{"compound": "orthorhombic chromium sulfide bromide (CrSBr)", "space_group": "Pmmn", "method": "r²SCAN+rVV10", "theoretical density [g/cm3]": 4.09, "ΔE vs. competing phases [meV atom⁻¹]": -3, "cohesive energy (E_coh) [eV atom⁻¹]": 3.84, "experimental value": "density 4.099 g/cm³ (single crystal, 294 K, X-ray density, single-crystal X-ray diffraction)"}
{"compound": "monoclinic C2 Mg1 Nb1 O5", "space_group": "C2/m", "method": "r²SCAN+rVV10", "theoretical density [g/cm3]": 3.23, "ΔE vs. competing phases [meV atom⁻¹]": 276, "cohesive energy (E_coh) [eV atom⁻¹]": 6.25}
{"compound": "tetragonal Hf1 Mo1 Te1", "space_group": "P4/nmm", "method": "r²SCAN+rVV10", "theoretical density [g/cm3]": 10.20, "cohesive energy (E_coh) [eV atom⁻¹]": 5.48, "density of states at the Fermi level [per eV per atom]": 0.264}
{"compound": "orthorhombic Br2 Hf1 O1", "space_group": "Imm2", "method": "r2SCAN", "theoretical density [g/cm3]": 5.72, "cohesive energy (E_coh) [eV atom⁻¹]": 5.23}
{"compound": "tetragonal Be1 Ge2 Y2", "space_group": "P4/mbm", "method": "r2SCAN", "theoretical density [g/cm3]": 5.46, "ΔE vs. competing phases [meV atom⁻¹]": 220, "cohesive energy (E_coh) [eV atom⁻¹]": 4.59, "density of states at the Fermi level [per eV per atom]": 0.29}
{"compound": "cubic K1 Na1 O1", "space_group": "F-43m", "method": "r2SCAN", "theoretical density [g/cm3]": 2.39, "cohesive energy (E_coh) [eV atom⁻¹]": 2.76}
{"compound": "cubic indium(I) bromide (InBr)", "space_group": "Fm-3m", "method": "optB86b-vdW", "theoretical density [g/cm3]": 4.55, "ΔE vs. competing phases [meV atom⁻¹]": 42, "experimental value": "InBr (orthorhombic, Cmcm): density 4.96 g/cm³"}
{"compound": "monoclinic La1 P3 Si1", "space_group": "P21/c", "method": "r2SCAN", "theoretical density [g/cm3]": 3.90, "ΔE vs. competing phases [meV atom⁻¹]": 5, "cohesive energy (E_coh) [eV atom⁻¹]": 4.62}
{"compound": "orthorhombic Hg1 Rb1 Sc1 Se3", "space_group": "Cmcm", "method": "r²SCAN+rVV10", "theoretical density [g/cm3]": 5.71, "ΔE vs. competing phases [meV atom⁻¹]": 40, "cohesive energy (E_coh) [eV atom⁻¹]": 3.61}
{"compound": "Ba3MoO3N2", "space_group": "I4cm", "method": "r²SCAN+rVV10", "theoretical density [g/cm3]": 5.95, "ΔE vs. competing phases [meV atom⁻¹]": -63, "cohesive energy (E_coh) [eV atom⁻¹]": 5.61}
{"compound": "Cs3Tl3As2", "space_group": "R-3m", "method": "r²SCAN+rVV10", "theoretical density [g/cm3]": 6.56, "ΔE vs. competing phases [meV atom⁻¹]": 220, "cohesive energy (E_coh) [eV atom⁻¹]": 2.11, "density of states at the Fermi level [per eV per atom]": 0.70}
{"compound": "rhombohedral Au4 Ga1 Sb1 Sn3", "space_group": "R3m", "method": "PBEsol", "theoretical density [g/cm3]": 11.14, "density of states at the Fermi level [per eV per atom]": 0.42}
{"compound": "TlSnF3", "space_group": "Amm2", "method": "r²SCAN+rVV10", "theoretical density [g/cm3]": 6.46, "ΔE vs. competing phases [meV atom⁻¹]": 52, "cohesive energy (E_coh) [eV atom⁻¹]": 3.90}
{"compound": "orthorhombic Co1 Er1 Si2", "space_group": "Cmcm", "method": "r²SCAN+rVV10", "theoretical density [g/cm3]": 7.51, "ΔE vs. competing phases [meV atom⁻¹]": 6, "density of states at the Fermi level [per eV per atom]": 0.43}
{"compound": "SmZrF7", "space_group": "P21/c", "method": "r2SCAN", "theoretical density [g/cm3]": 4.37, "ΔE vs. competing phases [meV atom⁻¹]": 21}
{"compound": "Sr3Ge2N2", "space_group": "P21/m", "method": "r²SCAN+rVV10", "theoretical density [g/cm3]": 4.70, "ΔE vs. competing phases [meV atom⁻¹]": -7, "cohesive energy (E_coh) [eV atom⁻¹]": 4.22, "density of states at the Fermi level [per eV per atom]": 0.15}
{"compound": "alpha-GaO(OH)", "space_group": "Pnma", "method": "r2SCAN", "theoretical density [g/cm3]": 4.82, "ΔE vs. competing phases [meV atom⁻¹]": 18, "cohesive energy (E_coh) [eV atom⁻¹]": 4.42, "experimental value": "density 5.23 g/cm³ (orthorhombic, 298 K)"}
{"compound": "hexagonal As2 Co1 Dy2", "space_group": "P63/mmc", "system": "nonmagnetic calculation", "method": "r2SCAN", "theoretical density [g/cm3]": 8.68, "density of states at the Fermi level [per eV per atom]": 0.914}
{"compound": "La2TeI", "space_group": "R-3m", "method": "r²SCAN+rVV10", "theoretical density [g/cm3]": 6.56, "ΔE vs. competing phases [meV atom⁻¹]": 70, "cohesive energy (E_coh) [eV atom⁻¹]": 4.60, "density of states at the Fermi level [per eV per atom]": 0.78}
{"compound": "monoclinic Br6 In3 Li1", "space_group": "P21/c", "method": "r²SCAN+rVV10", "theoretical density [g/cm3]": 4.74, "ΔE vs. competing phases [meV atom⁻¹]": 24, "cohesive energy (E_coh) [eV atom⁻¹]": 2.87}
{"compound": "monoclinic B3 Na2 O6 Rb1", "space_group": "C2/c", "method": "r2SCAN", "theoretical density [g/cm3]": 2.76, "ΔE vs. competing phases [meV atom⁻¹]": 33, "cohesive energy (E_coh) [eV atom⁻¹]": 5.61}
{"compound": "tetragonal Ge2 La1 Os2", "space_group": "I4/mmm", "method": "r2SCAN", "theoretical density [g/cm3]": 11.69, "ΔE vs. competing phases [meV atom⁻¹]": 17, "cohesive energy (E_coh) [eV atom⁻¹]": 6.05, "density of states at the Fermi level [per eV per atom]": 0.48}
{"compound": "tetragonal Ga4 Yb1", "space_group": "I4/mmm", "method": "r2SCAN", "theoretical density [g/cm3]": 7.75, "ΔE vs. competing phases [meV atom⁻¹]": -5, "cohesive energy (E_coh) [eV atom⁻¹]": 3.10, "density of states at the Fermi level [per eV per atom]": 0.26}
{"compound": "trigonal As4 Ca1 Y5", "space_group": "P-3m1", "method": "r2SCAN", "theoretical density [g/cm3]": 4.60, "cohesive energy (E_coh) [eV atom⁻¹]": 4.82, "density of states at the Fermi level [per eV per atom]": 0.352}
{"compound": "LiBeP", "space_group": "P4/nmm", "method": "r²SCAN+rVV10", "theoretical density [g/cm3]": 2.00, "ΔE vs. competing phases [meV atom⁻¹]": -129, "cohesive energy (E_coh) [eV atom⁻¹]": 3.69, "experimental value": "density 1.98 g/cm³ (anti-PbFCl type)"}
{"compound": "cubic Al3 Ir1", "space_group": "Pm-3n", "method": "r2SCAN", "theoretical density [g/cm3]": 7.88, "ΔE vs. competing phases [meV atom⁻¹]": 70, "density of states at the Fermi level [per eV per atom]": 0.14}
{"compound": "Li2CuSi", "space_group": "P63/mmc", "method": "PBE", "theoretical density [g/cm3]": 2.94, "ΔE vs. competing phases [meV atom⁻¹]": 57, "cohesive energy (E_coh) [eV atom⁻¹]": 3.06, "density of states at the Fermi level [per eV per atom]": 0.50}
{"compound": "tetragonal Tc1 Ti2 W4", "space_group": "I4/mmm", "method": "PBEsol", "theoretical density [g/cm3]": 14.42, "density of states at the Fermi level [per eV per atom]": 0.54}
{"compound": "monoclinic Br1 C1 Sc1", "space_group": "C2/m", "method": "r²SCAN+rVV10", "theoretical density [g/cm3]": 4.10, "ΔE vs. competing phases [meV atom⁻¹]": 82, "cohesive energy (E_coh) [eV atom⁻¹]": 5.66, "density of states at the Fermi level [per eV per atom]": 0.26}
{"compound": "Li2MgZnSb2", "space_group": "I-42d", "method": "optB86b-vdW", "theoretical density [g/cm3]": 4.20}
{"compound": "orthorhombic ordered LiI0.5Br0.5", "space_group": "Pna21", "method": "r²SCAN+rVV10", "theoretical density [g/cm3]": 3.26, "ΔE vs. competing phases [meV atom⁻¹]": 11, "cohesive energy (E_coh) [eV atom⁻¹]": 3.08}
{"compound": "monoclinic lithium molybdate (Li2MoO4)", "space_group": "C2/c", "method": "r²SCAN+rVV10", "theoretical density [g/cm3]": 4.20, "ΔE vs. competing phases [meV atom⁻¹]": 33, "cohesive energy (E_coh) [eV atom⁻¹]": 5.25, "experimental value": "Li2MoO4 (R-3): density 3.03 g/cm³ (single crystal)"}